r²SCAN run on AlNbMn₂ (P4/mmm) finished: μ_Mn = 3.03 μ_B, μ_Nb = -1.07 μ_B, μ_Al = -0.12 μ_B
r²SCAN run on PdVS2 (R-3m) finished: 400–700 nm absorption cross section per volume of a sphere in water in the small-particle limit = 21 μm²/μm³, 700–1350 nm absorption cross section per volume of a sphere in water in the small-particle limit = 7.0 μm²/μm³
r²SCAN run on Ga₂RuSc (Fm3̄m) finished: unscreened free-carrier plasma energy ħω_p = 5.12 eV, lowest plasmon frequency = 18.14 eV, solar absorptance αs (opaque) = 48 %, visible light transmittance of a 10 nm film = 26 %, ⟨ε2^inter⟩ (800–2500 nm) = 17
r²SCAN run on NbNi9Ge2 (P4/mmm) finished: partial DOS of Nb 4d states at EF per eV and Nb atom = 0.26, partial DOS of Ni 3d states at EF per eV and Ni atom = 0.33, partial DOS of Ge 4s states at EF per eV and Ge atom = 0.004, partial DOS of Ge 4p states at EF per eV and Ge atom = 0.31
r²SCAN run on Ga₄Zn₃PtLa₂ (P4̄m2) finished: ωp = 4.72 eV, r.m.s. Fermi speed = 6.47 ×10⁵ m/s, resistivity–mean free path product (ρλ) = 15.3 ×10⁻¹⁶ Ω m², ωp,min = 4.26 eV, ωp,max = 4.93 eV, resistivity–mean free path product along the best axis = 14.1 ×10⁻¹⁶ Ω m²
r²SCAN run on Zr5Rh (P4/mmm) finished: 400–700 nm absorption cross section per volume of a sphere in water in the small-particle limit = 15 μm²/μm³, 700–1350 nm absorption cross section per volume of a sphere in water in the small-particle limit = 4.8 μm²/μm³
r²SCAN run on PtPdTiSc (F4̄3m) finished: unscreened free-carrier plasma energy ħω_p = 4.88 eV, lowest plasmon frequency = 11.29 eV, plasmonic FOM (−Re ε/Im ε) at 633 nm = 0.85, solar absorptance αs (opaque) = 40 %, visible light transmittance of a 10 nm film = 54 %, ⟨ε2^inter⟩ (800–2500 nm) = 32
r²SCAN run on W₅VTa₄ (P4/mmm) finished: 400–700 nm absorption cross section per volume of a sphere in water in the small-particle limit = 13 μm²/μm³, 700–1350 nm absorption cross section per volume of a sphere in water in the small-particle limit = 4.8 μm²/μm³